Within PBEsol, Ba$_{2}$ZrTiO$_{6}$ in P4/mmm (+1.2% (001) biaxial strain) is found to have a strain perpendicular to the (001) plane of -0.698 %.